DFT results

With rev-vdW-DF2, we obtain for CO (Pnma, #62) a calculated smallest direct gap of 5.512 eV.

With evGW0@r²SCAN, we obtain for F₆TiZn (Fm3̄m, #225) (remark: doubtful: the step to a band edge, which was taken from another method's bands, may not hold here) a calculated smallest direct gap of 9.986 eV.